First-principles data

formula; system; theory; remark; zero-point contribution to E_coads of both molecules before reaction [eV]
silanol-terminated alpha-cristobalite SiO2 (101) surface, 4.9 OH nm⁻², all single silanols; "etch step (*O)SiF3 + HF(g) + NH3(g) → *OH + NH3(g) + SiF4(g) (HF breaking the last Si-O back bond, with NH3 as the proton's relay; once the site has reacted with 2 HF), 1.63 nm² cell"; r²SCAN+rVV10; a proton is already shared or passed in the adsorbed state; 0.28